{"formula": "methylated amorphous SiO2 with 2.8 Si-CH3/nm² and 1.4 OH/nm² (model of SiOCH)", "case": "reaction O-H* + CoCp(CO)2 → O-Co(CO)2* + CpH (CoCp(CO)2 = dicarbonyl(cyclopentadienyl)cobalt), 1.45 nm² cell, gas at 10 Pa", "xc": "transition-state theory on ωB97M-V//r2SCAN+rVV10", "remark": "not checked against measurements; a structure isn't fully relaxed; one patch of a glass that a learned potential made; the slab may have a lower form", "Arrhenius activation energy for desorption of the gaseous product at 250 °C [eV]": 0.70, "log10 of the desorption rate constant of the gaseous product in s⁻¹ at 250 °C": 10.5}
{"formula": "intermediate of the Ge(OH)3-OGe(OH)3 + H3PO4 reaction (GeO2 cluster model, Ge–O cleavage, in water)", "case": "3 further explicit waters, etchant at 1 mol/L, associative path; at this point: adduct", "xc": "ωB97M-V/SMD//B3LYP-D4", "Ge(central)–O(leaving) Wiberg index": 0.69, "q_IAO(central Ge) [e]": 1.74, "IAO atomic charge on the departing O atom [e]": -0.93}
{"formula": "gas-phase reaction CH3CH2SH + Si(OH)3(Si(OH)3) → SiH(OH)3 + Si(OH)3(SCH2CH3)", "case": "second reactant: a molecular model of an oxygen vacancy, which is an Si-Si bond; surface modeled: silica", "xc": "ωB97X-D3(BJ)", "entropy change of the reaction at 298 K and 1 bar [J/(mol K)]": 0.6, "ΣZPE(products) − ΣZPE(reactants) [kJ mol⁻¹]": 2.2}
{"formula": "α-Ga2O3", "case": "Zr substituting for Ga, charge +1", "xc": "r2SCAN meta-GGA", "Zr self-force constant along the softest principal axis [eV/Å²]": 21.9, "on-site force constant of Zr along the intermediate principal axis [eV/Å²]": 28.0, "maximum principal value of the onsite force-constant tensor Φii of the zirconium atom [eV/Å²]": 28.0}
{"formula": "the gas-phase reaction GaH3(PMe3) → GaH3 + PMe3", "xc": "ωB97M-V//PBE0-D3(BJ)", "remark": "this method missed its lab check", "ΔH_diss(298 K) of the bond [kJ mol⁻¹]": 93.0, "G(products) − G(reactants) at 298 K and 1 bar [kJ mol⁻¹]": 53, "G(products) − G(reactants) at 500 K and 1 bar [kJ mol⁻¹]": 24, "G(products) − G(reactants) at 700 K and 1 bar [kJ mol⁻¹]": -4}
{"formula": "H⁺ fragment ion production via e⁻ + MnH(CO) → Mn(CO) + H⁺ + 2e⁻ in the gas phase", "xc": "ωB97M-V//ωB97X-D3(BJ)", "remark": "not checked against measurements; a ligand is only loosely held, with no true bond", "0 K thermochemical limit for the reaction [eV]": 15.59}
{"formula": "gaseous ZnCl(NCMe)", "case": "name: (acetonitrile)chlorozinc", "xc": "ωB97M-V//ωB97X-D3(BJ)", "remark": "not checked against measurements", "ionization energy (adiabatic) [eV]": 5.77}
{"formula": "amorphous ternary oxide containing indium and zinc in a mole ratio of 1 to 3", "case": "Zn atom (with a share of the trapped electrons; neighbours O at 1.94, 2.03 and 2.13 Å; nearest metal Zn at 2.40 Å; 3.83 Å from the defect) at an O vacancy holding one H (charge -1; as H on metal; the missing O was bonded to 2 In and 2 Zn; nearest metals Zn at 1.8 Å, In at 2.0 Å, In at 2.3 Å, Zn at 2.4 Å and Zn at 3.3 Å)", "xc": "r2SCAN ΔSCF", "remark": "not checked against measurements; a learned potential made the glass; it may ionize in a larger cell; metals trap two of the electrons, and in HSE06 such forms are almost never as stable as charge +1; without the cell's charged background, about 0.2 eV higher per unit of positive charge", "Zn 2p XPS binding energy shift vs. the mean over Zn atoms in the defect-free film [eV]": -0.31}
{"formula": "missing O atom near the interface of Al2O3 with 4H-SiC(0001)", "case": "1.8 Å into the amorphous Al2O3 from interface 2, the C face, (000-1), of 4H-SiC against Al2O3, at a site bonded to 3 Al", "xc": "TASK", "remark": "one site in one model; the same calculation in HSE06 missed its lab check", "spacing of the (q/q−1) and (q+1/q) charge transition levels, U_eff = ε(q/q−1) − ε(q+1/q), at q = 0 [eV]": 1.74}
{"formula": "clean NiSi(010) surface (indexed in Pnma with b as the shortest axis)", "case": "F atom (bonded to Si of the surface) of reacted HF (split into F (on Si) and H (on Si)), coverage 0.89 per nm²", "xc": "r2SCAN on r2SCAN+rVV10 geometries", "remark": "the thin slab distorts; the surface is metastable, as it has a lower form; other products may be lower", "ground-state Bader charge of F [e]": -0.87, "QTAIM charge of F in the presence of the core hole, including the hole's charge [e]": -0.08, "adsorbate's uptake of Bader electrons in response to core ionisation (overstates the charge transfer)": 0.22}
{"formula": "orthorhombic Pca2₁ ZrO2", "case": "(011) film at -2% biaxial strain, single domain, axis 1 the long one and 3 along the polarization as counted from fluorite", "xc": "r2SCAN+rVV10", "remark": "not checked against measurements", "elastic tensor component C44 [GPa]": 88, "elastic tensor component C55 [GPa]": 100, "elastic tensor component C66 [GPa]": 139}
{"formula": "Nb2Se3", "sg": "P21/m", "case": "r2SCAN structure, axes b < a < c", "xc": "HSE06 hybrid DFT", "product of bulk resistivity and electron mean free path ρ0λ (constant λ, conductivity averaged over directions) [×10⁻¹⁶ Ω m²]": 53.2}
{"formula": "bare (111) surface of Cu2O", "case": "ordered monolayer of the thiol C12H26S (R-SH → RS* + H*, R = dodecyl, H* on a surface anion), 3.23 molecules per nm², 1 per cell", "xc": "r2SCAN+rVV10 on rev-vdW-DF2 geometries", "remark": "this kind of calculation missed its lab check; such changes were mostly too negative; a non-stoichiometric surface may be more stable; includes a rearrangement of the surface", "ΔΦ (vacuum level shift, no band bending) [eV]": -1.34}
{"formula": "Ag(100) slab, initially bare, with Br surface coverage of 12.0 atoms per square nanometre", "case": "reaction 1/2 Br2(g) → Br(surface), 1.33 nm² cell", "xc": "r2SCAN+rVV10", "remark": "this method missed its lab check; a rebuilt layer, which a real surface needn't reach", "average ΔE of reaction over the coverage range from zero to the present coverage [eV]": -1.50, "mean energy of reaction for raising the coverage from 9.0 per nm² to this value [eV]": -1.24}
{"formula": "bare a-InGaZnO4", "case": "In atom (bonded to 3 N, and to 2 O of the surface) of intact adsorbed In(NMe2)3, coverage 0.86 per nm²", "xc": "HSE06 ΔSCF on r2SCAN+rVV10 geometries", "remark": "not checked against measurements; one small patch, and a learned potential made the glass", "core-level In 3d5/2 binding-energy shift (relative to In bonded to 3 N in gaseous In(NMe2)3) [eV]": 0.62}
{"formula": "amorphous Al2O3", "case": "reaction Al-O + H2 → Al-H + H-O of one molecule with one Al-O bond, at one 1.78 Å bond picked as typical, with the attacked Al bonded to 5 O, and the leaving O to 3 Al at angles of 129° and 136° to the bond", "xc": "PBE0-D3(BJ) on r2SCAN+rVV10 geometries", "remark": "barely checked against measurements; a learned potential made the glass; other bonds change too; probably about 0.2 eV too low, to judge by coupled cluster on molecules; the search is unsure in glasses with a metal; the attacked bond doesn't fully break; a higher saddle may lie on the way", "transition-state energy relative to the gas-phase molecule and pristine glass [eV]": 2.77, "Ea (from the molecule's lowest state next to the bond) [eV]": 2.55}
{"formula": "•Si≡Si3 defect near the SiO2/Si(001) interface", "case": "0.7 Å into the Si from interface 2, total charge +1, reaction: Si-H + H on an anion → bare Si + H2", "xc": "r2SCAN + harmonic transition-state theory", "remark": "one path at one site in one model; only H's modes are counted; no tunnelling; the same calculation in HSE06 missed its lab check", "kinetic isotope effect on the reverse rate constant, kH/kD, at 125 °C": 1.9, "kinetic isotope effect on the reverse rate constant, kH/kD, at 400 °C": 2.0}
{"formula": "N-terminated NaCl-type TaN(111)/fcc Rh(111) heterostructure", "case": "listed from the bottom up, matched at 3:4 surface cells, strained by up to 0.1%, each crystal's close-packed rows turned from the last one's by 30°", "xc": "DFT (PBEsol)", "remark": "the same calculation in r2SCAN missed its lab check; an idealized interface; a lower structure may exist", "work of adhesion Wad of the TaN (lower)/Rh (upper) interface [J m-2]": 1.69}
{"formula": "Mo substituting for one Si atom in the outermost atomic layer of Si-terminated PtSi(011)", "case": "axes b < a < c, Mo relaxes off the site", "xc": "rev-vdW-DF2", "Mo height above the topmost atoms of the clean surface [Å]": -1.52, "Mo displacement from the ideal lattice site [Å]": 1.63, "shortest Mo–Si distance [Å]": 2.43, "shortest Mo–Pt distance [Å]": 2.58, "QTAIM charge of Mo [e]": 0.60, "largest atomic displacement in the host lattice [Å]": 1.01}
{"formula": "F at an interstitial site in amorphous In-Ga-Zn oxide (In:Ga:Zn = 1:2:1 at. ratio)", "case": "at a site where it rests at charge -1 as a fluoride ion, with F bonded to Ga at 1.90 Å, Ga at 2.10 Å, Fermi level at the conduction band minimum, against ½F2", "xc": "HISS", "remark": "a learned potential made the glass; not checked against measurements; one site in one model; includes a lasting rearrangement of the glass", "formation energy in charge state -1 [eV]": -3.91}
{"formula": "initially clean β-Si3N4(10-10) with 4.5 N/nm² replaced by F (3 F per N)", "case": "reaction N(surface) + 3 HF(g) → 3 F(surface) + NH3(g), 1.32 nm² cell", "xc": "HSE06//r2SCAN+rVV10", "remark": "not checked against measurements; a rebuilt layer, which a real surface needn't reach", "average ΔE of reaction over the coverage range from zero to the present coverage [eV]": -5.65, "mean energy of reaction for raising the coverage from 3.0 per nm² to this value [eV]": -4.75}
{"formula": "aluminum at the Σ11 [1-10](113) symmetrical tilt grain boundary in body-centered cubic molybdenum", "case": "substituting for Mo, 1.01 solute atoms per nm²", "xc": "LAK + Landauer transport", "remark": "the same calculation in r2SCAN missed its lab check on pure metals' clean boundaries; may not be converged", "RA_doped − RA_clean [fΩ m²]": 0.022, "area-normalized resistance [fΩ m²]": 0.932, "mean electron reflection probability [%]": 52.3, "Landauer conductance per unit area [×10¹⁵ S/m²]": 0.5608}
{"formula": "La3Nb2N6", "sg": "I4/mmm", "case": "r2SCAN structure", "xc": "HSE06 + Boltzmann transport with a constant relaxation time", "remark": "the same calculation in r2SCAN missed its lab check on Hall coefficients for a constant mean free path; so anisotropic that a polycrystal's value can lie far from the mean; numerically unsure, as it hardly conducts in one direction", "ordinary Hall effect (OHE) coefficient in a weak a-axis magnetic field at 295 K (negative for electrons) [×10⁻¹⁰ m³/C]": -8.60, "initial slope dρ_H/dB of the ordinary Hall resistivity at 295 K for B ∥ c (negative if electron-like) [×10⁻¹⁰ m³/C]": -12.0, "ordinary Hall effect (OHE) coefficient averaged over orientations at 295 K (weak field, negative for electrons) [×10⁻¹⁰ m³/C]": -9.74}
{"formula": "rutile TiO2 supercell (8 formula units) containing 2 oxygen vacancies and 2 Sr substituting for Ti", "case": "lowest arrangement found, stress-free, space group P1", "xc": "r2SCAN+rVV10", "remark": "not checked against measurements; the rutile cell is probably only metastable; the rutile cell is partly reconstructed; functionals give different forms of the rutile cell", "effective co-ordination number of strontium": 6.5, "maximum Sr displacement from the ideal position [Å]": 0.87, "maximum O displacement from the ideal position [Å]": 1.01}
{"formula": "zinc-blende GaAs", "sg": "F-43m", "case": "defect pair of Si substituting for As and H in an interstitial position, charge 0, nearly C3v symmetry", "xc": "HSE06 at r2SCAN's lattice", "H–Si bond length at the defect (64-site supercell, single k-point) [Å]": 1.525}
{"formula": "amorphous In-Ga-Zn-O (In:Ga:Zn = 10:1:1)", "case": "In atom (bonded to 5 O at 2.08 to 2.19 Å), defect-free, quenched sample 1", "xc": "r2SCAN with semicore states", "remark": "such values missed their lab check, which had only other elements; a learned potential made the glass", "¹¹⁵In NQCC (C_Q) [MHz]": 203}
{"formula": "Cu(CF3C(O)CC(CF3)O) adsorbed on Al-terminated θ-CuAl2(001)", "xc": "rev-vdW-DF2", "shortest adsorbate-surface Cu-Cu bond length [Å]": 2.42, "minimum adsorbate–surface Cu–Al distance [Å]": 2.49, "minimum adsorbate–surface O–Al distance [Å]": 1.79, "minimum adsorbate–surface C–Al distance [Å]": 2.01, "d(Cu–C) in the adsorbate [Å]": 2.06, "longest O–C bond in the adsorbed species [Å]": 1.54}
{"formula": "GaN with dual cation substitution by Mg (16.7%) and Zr (16.7%) in the layered-hexagonal (h-BN-type) phase, layers held planar", "case": "stress-free, one quasi-random Ga32Mg8Zr8N48 cell", "xc": "DFT (PBEsol)", "remark": "not checked against measurements", "energy relative to the wurtzite-type (B4) structure [meV per formula unit]": 210.9}
{"formula": "bare ruthenium(0001)", "case": "reaction [C6H17N2Si]* + Hf(MeCp)2Me(OMe) → Me* + [C6H17N2Si]Hf(MeCp)2(OMe)* (Hf(MeCp)2Me(OMe) = methoxo(methyl)bis(methylcyclopentadienyl)hafnium) at a full inhibitor layer of bis(dimethylamino)dimethylsilane (bound by SiMe2(NMe2)2 → SiC6H17N2* + ½ H2; 1.9 per nm²), 1.57 nm² cell", "xc": "r2SCAN+rVV10", "remark": "an unconfirmed saddle", "Hf–N distance between the reacting atoms in the transition state [Å]": 2.70, "Hf–C distance between the reacting atoms in the transition state [Å]": 2.71, "C–Ru distance between the reacting atoms in the transition state [Å]": 2.41}
{"formula": "gaseous Os(OH)4", "case": "name: tetrahydroxoosmium", "xc": "PBE0-D3(BJ)//ωB97X-D3(BJ)", "remark": "a ground state's spin is unsure", "ΔE_elec(singlet − triplet) [eV]": 0.03, "electronic spin-state splitting E_quintet − E_triplet [eV]": 0.02}
{"formula": "all-amorphous Hf0.5Zr0.5O2-on-SiO2 stack", "case": "Si atom (bonded to 4 O at 1.63 to 1.65 Å; 0.2 Å into the amorphous Hf0.5Zr0.5O2 from the interface) in a stack", "xc": "r2SCAN ΔSCF on HSE06 geometries", "remark": "atoms' shifts narrowly missed their lab check; one small model of the interface; the frozen core made Si's shifts 12% too large in test molecules; includes this model's interface dipole", "Si 2p chemical shift from the average binding energy in the bulk-like region of the amorphous SiO2 [eV]": -0.29}
{"formula": "amorphous In-Ga-Zn-O (In:Ga:Zn = 1:3:6)", "case": "Zn atom (bonded to 4 O; to 5 O without the defect; 2.43 Å from the defect) at interstitial H (charge -1; as a hydroxyl; nearest metals Zn at 2.4 Å, Zn at 2.5 Å, Zn at 2.6 Å, Ga at 2.6 Å and Zn at 3.0 Å)", "xc": "LAK on r2SCAN geometries", "remark": "such values missed their lab check; a learned potential made the glass; metals trap two of the electrons, and in HSE06 such forms are almost never as stable as charge +1; includes a lasting rearrangement of the glass", "⁶⁷Zn NMR quadrupolar coupling parameter C_Q [MHz]": -22.5}